First-principles data

Formula; Symmetry; Case; Functional; Remark; Result
RbCsGeI6; F-43m; -; PBEsol; -; "mass per unit volume 4.915 g/cc; average nearest-neighbor distance 3.036 Å; lattice parameter a 11.25 Å; average nearest-neighbor distance at the 6-coordinate Ge site 2.768 Å"
strontium calcium ruthenium oxide SrCaRu2O6; Imm2; -; LDA; -; total magnetic moment per atom 0.10 μB per atom
Nb3Mo3C4; P4mm; +1.6% biaxial strain in the (001) plane; r2SCAN; -; "N(E) within ~0.2 eV of E_F 0.458 states/eV per atom; strain energy 10.62 meV per atom; mean in-plane stress σ_∥ (positive = tensile) 8.472 GPa"
PtSSe; -; free-standing 2D crystal, isotropic in-plane strain of -3%; GFN1-xTB (tight binding); -; "strain energy 15.23 meV per atom; avg. in-plane σ_2D (tension > 0) -2.194 N/m"
ordered In0.5Ga0.5N; P-4m2; -; PBEsol; -; volume per atom 13.3 Å³ per atom
VTiP4O14; P1; -; PBE; -; "lattice parameter a 4.890 Å; cell length b 6.957 Å; cell length c 8.130 Å; mass per unit volume 2.776 g/cc; average nearest-neighbor distance 1.576 Å; shortest O–neighbor distance in the first coordination shell 1.519 Å"
AgTlSe; Pnma; -; r2SCAN; -; Debye temperature (elastic) 141.2 K
Mo3WSe2Te6; P-6m2; -; rev-vdW-DF2; without LO-TO splitting; top zone-centre optical mode 310 cm-1
marcasite-type osmium diantimonide; -; -1% strain applied along the [100] axis; PBEsol; -; calculated lowest direct band-gap energy E_dir 0.777 eV
ordered WS1.25Se0.75; Cm; Cm atomic arrangement with 25% mixed pairs; PBE; doubtful: it includes the strain energy of another functional's geometry; E − E(Cm order, 35% unlike pairs) -1.464 meV per atom
ordered Cd0.25Zn0.75Se; Pmm2; (100)-plane biaxial strain: +2.4%; SevenNet-0 (machine-learned potential); -; volume per atom 25.8 Å³ per atom
In3Al4P3As4; R3m; -1.6% uniaxial strain along [0001]; r2SCAN; -; "strain energy 2.478 meV per atom; uniaxial stress (tension positive) -2.056 GPa"
NbSiC2; P63mc; external pressure of 20 GPa; PBEsol; -; "lattice parameter a 3.118 Å; cell length c 10.63 Å; mass per unit volume 5.381 g/cc; average nearest-neighbor distance 1.897 Å; shortest Nb–neighbor distance in the first coordination shell 1.994 Å; maximum first-shell Nb–neighbour separation r_max 2.122 Å"
niobium titanium tin oxide NbTi2SnO8; Imm2; -; SevenNet-0 (machine-learned potential); -; bulk modulus B 185 GPa
MoCrO6; Amm2; +3.6% biaxial strain in the (001) plane; PET-OMAD-S (machine-learned potential); -; "strain energy 20.09 meV per atom; mean in-plane stress σ_∥ (positive = tensile) 6.531 GPa"
Zr3Ge3N8; C2; -; B3LYP; -; calculated lowest direct band-gap energy E_dir 3.143 eV
tungsten digermanide; I4/mmm; (100)-plane biaxial strain: +1%; r2SCAN; without LO-TO splitting; top zone-centre optical mode 265 cm-1
GeBiSbTe4; -; free-standing 2D crystal; PBEsol; -; calculated E_gap 0.38 eV
lanthanum scandium tantalum oxide La2ScTaO7; Cmmm; -; PET-MAD-S 1.6 (machine-learned potential); -; volume per atom 14.2 Å³ per atom
In3GaTe2Se2; F222; -; PBEsol; -; volume per atom 27.4 Å³ per atom
zinc-blende iron mononitride; -; -0.8% strain applied along the [110] axis; PBEsol; -; "N(E) within ~0.2 eV of E_F 0.644 states/eV per atom; average v_F 3.708 10⁵ m/s; strain energy 0.439 meV per atom; uniaxial stress (tension positive) -1.851 GPa"
GaBe2N2Cl; P-6m2; -; mBJ; -; calculated E_gap 1.87 eV
Ru-Rh-Co compound Ru2RhCo; Pmm2; (001)-plane biaxial strain: +1%; PBEsol; -; total magnetic moment per atom 0.00 μB per atom
NiAs-type nickel(II) selenide; -; -; LAK; -; N(E) within ~0.2 eV of E_F 0.585 states/eV per atom